| crystal | symmetry | system | method | remark | result |
|---|---|---|---|---|---|
| tetragonal Sc4Zr2Bi2ON | I4/mmm, no. 139 | - | rMS-RPBEl | - | formation energy -1.0 eV/atom |
| Cs2NaYCl6 | Fm-3m | - | WC | - | calculated smallest direct gap 5.054 eV |
| tetragonal Sr2GaNbO6 | I4/m, no. 87 | - | r2SCAN+rVV10 | doubtful: it includes the strain energy of another functional's geometry | formation energy -3.1 eV/atom |
| PdAu | Cm | - | PET-MAD-S 1.6 (machine-learned potential) | - | formation energy -0.1 eV/atom |
| NbMo2C2 | R-3m | - | r²SCAN | without LO-TO splitting | highest zone-center phonon 636 cm-1 |
| AuSbAs | P3m1 | - | SevenNet-l3i5 (machine-learned potential) | - | lowest optical phonon at the zone centre (negative if imaginary) 28.66 cm⁻¹ |
| tetragonal Li2SrSiO4 | I-42m, no. 121 | - | GGA-PBEsol | - | calculated band gap 5.1 eV |
| cubic Nb2CrCu | Fm-3m, no. 225 | - | r²SCAN | doubtful | mean Fermi velocity 3.479 10⁵ m/s |
| orthorhombic Al3InPAsSb2 | Amm2, no. 38 | in the Al3GaPAsSb2 lattice | HISS | - | calculated band gap 1.5 eV |
| trigonal GeS2 | P3_121, no. 152 | (0001) in-plane biaxial strain of +1.5%, no out-of-plane cell relaxation | CHGNet 0.3.0 (machine-learned potential) | - | energy relative to the unstrained cell 1.138 meV/atom; mean in-plane stress, positive in tension 0.454 GPa |
| tetragonal Hf3ScTi4P4 | I4mm, no. 107 | - | GAM | - | volume 15 Å³/atom |
| monoclinic Y2La2ON3 | Pm, no. 6 | - | SevenNet-l3i5 (machine-learned potential) | - | volume 16 Å³/atom |
| tetragonal LaNi5Al2 | I4/mmm, no. 139 | - | GGA-PBEsol | - | lowest optical phonon at the zone centre (negative if imaginary) 82.65 cm⁻¹ |
| Cd3SSe2 | Cm | - | Stillinger-Weber (force field) | - | highest zone-centre vibration of the computed cell 360.2 cm⁻¹ |
| orthorhombic W2AlRh | Pmm2, no. 25 | - | HSE12 | - | density of states within about 0.2 eV of the Fermi level 0.326 states/eV per atom; mean Fermi velocity 5.413 10⁵ m/s |
| monoclinic Pb3Sn3SeS5 | Cm, no. 8 | - | LDA | - | volume 25 Å³/atom |